Simulation summary

Crystal, Space group, Case, Method, Remark, Surface energy [J/m²]
Ca3Sn intermetallic, P63/mmc, "(10-11) face, 8.2-Å-thick slab", DFT-PBEsol, -, 0.9
Nb4RhPt3 intermetallic, P4/mmm, "(110) face, 5.9-Å-thick slab", DFT-PBEsol, -, 2.6
PuSb2, Cmce, "(110) surface, 8.6 Å film", PET-OMat-S (machine-learned potential), -, 0.5
MnFe2Ni3 intermetallic, Amm2, "(110) face, 7.4-Å-thick slab", DFT-HSE06, doubtful: it includes the strain energy of another functional's geometry, 1.9
Pd3Au4 intermetallic, Immm, "(010) face, 3.9-Å-thick slab", DFT-r2SCAN, -, 1.5
Au5Ag intermetallic, Cmmm, "(100) face, 12.4-Å-thick slab", DFT-PBEsol, -, 1.2
NbMo2, I4/mmm, "(001) surface, 14.3 Å film", PET-OMat-S (machine-learned potential), -, 3.5
calcium ruthenium silicide (Ca2RuSi2), C2/m, "(010) face, 6.4-Å-thick slab", DFT-HSE06, doubtful: it includes the strain energy of another functional's geometry, 1.3
BaCu2P4, Fddd, "(010) surface, 10.0 Å film", PET-OMAD-S (machine-learned potential), -, 0.7
nickel platinum fluoride (Ni2PtF8), C2/m, "(110) face, 10.8-Å-thick slab", PET-OMat-S (machine-learned potential), not the ground state, 1.0
VMn2Al5 intermetallic, I4/mmm, "(100) face, 9.5-Å-thick slab", DFT-r2SCAN, doubtful: it includes the strain energy of another functional's geometry, 1.7
BaSr8Ca4 intermetallic, I4/m, "(100) face, 7.4-Å-thick slab", DFT-HSE06, doubtful: it includes the strain energy of another functional's geometry, 0.4
ZrTiO4, C2/m, "(001) surface, 21.7 Å film", DFT-r2SCAN, -, 1.4
copper platinum antimonide (CuPtSb), F-43m, "(110) face, 12.9-Å-thick slab", r²SCAN+SOC, doubtful: it includes the strain energy of another functional's geometry, 0.9
Y3Ru2Au, P4/mmm, "(110) surface, 12.0 Å film", HISS, doubtful: it includes the strain energy of another functional's geometry, 1.6
TiCoNiZn intermetallic, F-43m, "(110) face, 8.1-Å-thick slab", r²SCAN+rVV10, -, 2.4
CaY2Ag6 intermetallic, P6/mmm, "(10-10) face, 14.0-Å-thick slab", PET-OMat-S (machine-learned potential), -, 0.9
LaPdAuSn2 intermetallic, P4/nmm, "(100) face, 6.9-Å-thick slab", HSE12, doubtful: it includes the strain energy of another functional's geometry, 1.1
zirconium titanium nitride (Zr2TiN2), C2/m, "(010) face, 6.9-Å-thick slab", HISS, doubtful: it includes the strain energy of another functional's geometry, 1.8
cerium nickel silicide (CeNi2Si2), I4/mmm, "(100) face, 4.0-Å-thick slab", DFT-HSE06, doubtful: it includes the strain energy of another functional's geometry, 1.9
wolframite InTaO4(001) surface, -, 7.8-Å-thick slab, DFT (LDA), doubtful: it includes the strain energy of another functional's geometry, 1.7
InAl4As3Sb2, Cm, "(010) surface, 4.2 Å film", PET-OMat-S+D3(BJ) (machine-learned potential), -, 0.7
yttrium zirconium nitride (YZrN2), P4/mmm, "(110) face, 4.7-Å-thick slab", DFT-HSE06, doubtful: it includes the strain energy of another functional's geometry, 1.3
Hf2CoSn, P21/m, "(100) surface, 10.9 Å film", DFT-PBEsol, -, 1.4
cesium fluoride (CsF2), I4/mmm, "(001) face, 14.2-Å-thick slab", DFT-PBEsol, -, 0.1
Ni5Al intermetallic, P-62m, "(10-10) face, 7.4-Å-thick slab", EAM (force field), -, 2.1
ScRh4Ga3 intermetallic, R-3m, "(10-10) face, 6.2-Å-thick slab", HSEsol, doubtful: it includes the strain energy of another functional's geometry, 2.1
Ba2NH(11-20) surface, P-3m1, 5.8-Å-thick slab, DFT-PBEsol, -, 0.7
foordite (SnNb2O6), -, "(001) face, 8.3-Å-thick slab", DFT-r2SCAN, -, 0.8
sodium scandium fluoride (Na3ScF6), P21/c, "(001) face, 8.1-Å-thick slab", DFT-HSE06, -, 0.4
HoAu2 intermetallic, I4/mmm, "(100) face, 3.7-Å-thick slab", PET-OMat-S (machine-learned potential), -, 1.2
Mg3La3Ir2Au intermetallic, P-62m, "(10-10) face, 13.1-Å-thick slab", SOGGA, doubtful: it includes the strain energy of another functional's geometry, 1.1